First-principles data

| Formula | Symmetry | Case | Method | Remark | Result |
|---|---|---|---|---|---|
| Zn2Cd3O5 | R-3m | +2% uniaxial strain along [0001], other dimensions held | r²SCAN | - | elastic strain energy 3.750 meV atom⁻¹; uniaxial tensile stress (negative in compression) 5.105 GPa |
| alpha-bismuth triborate | - | +1.5% biaxial strain in the (100) plane | GGA-PBE | - | elastic strain energy 0.959 meV atom⁻¹; ⟨σ_∥⟩ (tension positive) 0.815 GPa |
| GaInN2 | P3m1 | +3% biaxial strain in the (11-20) plane, other dimensions held | GGA-PBEsol | - | elastic strain energy 25.50 meV atom⁻¹; ⟨σ_∥⟩ (tension positive) 9.741 GPa |
| marcasite-type ruthenium diarsenide | Pnnm | +0.8% biaxial strain in the (001) plane | MACE-MPA-0 (machine-learned potential) | - | elastic strain energy 2.765 meV atom⁻¹; ⟨σ_∥⟩ (tension positive) 3.160 GPa |
| B3V3N8 | P-6 | -3% uniaxial strain along [1-100] | r²SCAN | - | elastic strain energy 6.629 meV atom⁻¹; uniaxial tensile stress (negative in compression) -6.970 GPa |
| Mo2SSe3 | P3m1 | +1% biaxial strain in the (0001) plane | PET-OMAD-S+D3(BJ) (machine-learned potential) | - | elastic strain energy 2.817 meV atom⁻¹; ⟨σ_∥⟩ (tension positive) 2.438 GPa |
| GaIn6As7 | R3m | +1% biaxial strain in the (0001) plane | GGA-PBE | - | elastic strain energy 1.796 meV atom⁻¹; ⟨σ_∥⟩ (tension positive) 1.009 GPa |
| CaCu5-type lanthanum pentanickel | - | -1.5% biaxial strain in the (11-20) plane | PET-OMat-S (machine-learned potential) | - | elastic strain energy 4.436 meV atom⁻¹; ⟨σ_∥⟩ (tension positive) -3.389 GPa |
| GaCr2As | P2_1 | +2.25% shear strain between [100] and [010] | PET-OMat-S (machine-learned potential) | - | elastic strain energy 1.817 meV atom⁻¹; shear stress 1.790 GPa |
| W3NbSe6Te2 | Pm | +0.8% uniaxial strain along [010] | PBE+D3(BJ) | - | elastic strain energy 0.626 meV atom⁻¹; uniaxial tensile stress (negative in compression) 1.258 GPa |
| CaF2 | Fm-3m | +1.5% uniaxial strain along [110] | LDA | doubtful: it includes the strain energy of another functional's geometry | elastic strain energy 3.776 meV atom⁻¹ |
| rutile GeO2 | P42/mnm | +0.5% biaxial strain in the (001) plane | GGA-PBE | - | elastic strain energy 0.406 meV atom⁻¹; ⟨σ_∥⟩ (tension positive) 1.597 GPa |
| erniggliite (Tl2As2SnS6) | - | +0.5% uniaxial strain along [0001] | MACE-MPA-0 (machine-learned potential) | - | elastic strain energy 0.066 meV atom⁻¹; uniaxial tensile stress (negative in compression) 0.153 GPa |
| ZnCdS2 | R3m | -0.5% biaxial strain in the (10-10) plane | PET-OMat-S (machine-learned potential) | - | elastic strain energy 0.388 meV atom⁻¹; ⟨σ_∥⟩ (tension positive) -0.525 GPa |
| HfTiO4 | Pmn21 | +1.12% shear strain between [001] and [010] | PET-MAD-S 1.6+D3(BJ) (machine-learned potential) | - | elastic strain energy 0.063 meV atom⁻¹; shear stress 0.120 GPa |
| Hf2SnGeO8 | Immm | -1.2% uniaxial strain along [100] | GGA-PBEsol | - | elastic strain energy 2.003 meV atom⁻¹; uniaxial tensile stress (negative in compression) -4.466 GPa |
| Sn4S7Se | P3m1 | +2.4% biaxial strain in the (0001) plane, other dimensions held | PET-MAD-S 1.6+D3(BJ) (machine-learned potential) | - | elastic strain energy 13.64 meV atom⁻¹; ⟨σ_∥⟩ (tension positive) 3.728 GPa |
| wurtzite zinc selenide | P6_3mc | +0.8% uniaxial strain along [0001] | GGA-PBE | - | elastic strain energy 0.427 meV atom⁻¹; uniaxial tensile stress (negative in compression) 0.785 GPa |
| Li2H6SeSO10 | P1 | +1.6% biaxial strain in the (010) plane | MACE-MPA-0 (machine-learned potential) | - | elastic strain energy 0.816 meV atom⁻¹; ⟨σ_∥⟩ (tension positive) 0.725 GPa |
| ZnMgSiO4 | Imma | -1.2% uniaxial strain along [010] | GGA-PBEsol | - | elastic strain energy 1.157 meV atom⁻¹; uniaxial tensile stress (negative in compression) -3.048 GPa |
| rock-salt SnSb | Fm-3m | +2% uniaxial strain along [111], other dimensions held | GGA-PBE | - | elastic strain energy 1.729 meV atom⁻¹ |
| Sn3Ge4Si3 | R3m | +1.8% shear strain between [1-100] and [0001] | GGA-PBE | - | elastic strain energy 0.906 meV atom⁻¹; shear stress 0.604 GPa |
| Hf3CoNiSi3 | Amm2 | +1.6% biaxial strain in the (001) plane | SevenNet-0 (machine-learned potential) | - | elastic strain energy 3.573 meV atom⁻¹; ⟨σ_∥⟩ (tension positive) 2.313 GPa |
| TiZr2HfO8 | Cmmm | -3% biaxial strain in the (001) plane | GGA-PBE | - | elastic strain energy 25.16 meV atom⁻¹; ⟨σ_∥⟩ (tension positive) -10.92 GPa |
| κ-AlCo3C | Pm-3m | +1.5% shear strain between [110] and [001] | PET-MAD-S 1.6 (machine-learned potential) | - | elastic strain energy 0.668 meV atom⁻¹; shear stress 1.499 GPa |
| rhombohedral barium titanate | - | -3% biaxial strain in the (0001) plane | WC | - | elastic strain energy 26.30 meV atom⁻¹; ⟨σ_∥⟩ (tension positive) -11.70 GPa |
| Si3C2Ge | I-4m2 | -3% biaxial strain in the (001) plane | LDA | doubtful | elastic strain energy 20.78 meV atom⁻¹ |
| 2H-silicon carbide | - | -1.5% biaxial strain in the (0001) plane | GGA-PBEsol | - | elastic strain energy 9.312 meV atom⁻¹; ⟨σ_∥⟩ (tension positive) -9.609 GPa |
| CuAu-ordered GaInSb2 | P-4m2 | +2.4% uniaxial strain along [100], other dimensions held | MACE-MPA-0 (machine-learned potential) | - | elastic strain energy 4.464 meV atom⁻¹; uniaxial tensile stress (negative in compression) 1.778 GPa |
| indium monoselenide | - | free-standing 2D crystal, -1.2% uniaxial strain in its plane, at right angles to a shortest lattice vector | PET-OMAD-S (machine-learned potential) | - | elastic strain energy 0.685 meV atom⁻¹; in-plane uniaxial stress (+ tensile, − compressive) -0.540 N/m |
| Sc3Ga2N5 | I4/mmm | +1.2% biaxial strain in the (001) plane | PET-OMat-S+D3(BJ) (machine-learned potential) | - | elastic strain energy 3.528 meV atom⁻¹; ⟨σ_∥⟩ (tension positive) 4.259 GPa |
| ε-iron monosilicide | P2_13 | +0.5% biaxial strain in the (111) plane | CHGNet 0.3.0 (machine-learned potential) | - | elastic strain energy 0.217 meV atom⁻¹; ⟨σ_∥⟩ (tension positive) 0.528 GPa |